HfAl<sub>2</sub>C<sub>2</sub> (P3m1) was studied in r2SCAN meta-GGA (remark: doubtful: it includes the strain energy of another functional's geometry), where its formation energy equals -0.28 eV per atom.
Within PET-OMat-S (machine-learned potential), HfZr4Zn5 (P4/mmm) is found to have a formation energy of -0.27 eV per atom.
NbTa<sub>2</sub>W<sub>8</sub> (C2/m) was studied in SOGGA11 (remark: doubtful: it includes the strain energy of another functional's geometry), where its formation energy equals -0.07 eV per atom.
Pb<sub>2</sub>SnSSe<sub>2</sub> (P-3m1) was studied in HSE06 hybrid DFT (remark: doubtful: it includes the strain energy of another functional's geometry), where its formation energy equals -0.51 eV per atom.
Within r2SCAN meta-GGA, Cd<sub>5</sub>Sn<sub>3</sub> (P4/mmm) is found to have a formation energy of 0.12 eV per atom.
Hf<sub>2</sub>Ir<sub>2</sub>Co<sub>2</sub>InAl (P-4m2) was studied in DFT (PBEsol), where its formation energy equals -0.64 eV per atom.
HfZrCuAuSn<sub>4</sub> (Pmm2) was studied in DFT (PBEsol), where its formation energy equals -0.36 eV per atom.
Ni3AgIn5 (I-4m2) was studied in DFT (PBEsol), where its formation energy equals -0.07 eV per atom.